Calculated properties

Q: What does r²SCAN give for the asymmetric 82° grain boundary (-5 5 -6)/(2 1 -1) in θ-CuAl2?
A: The excess volume per area, ΔV/A is 0.12 Å.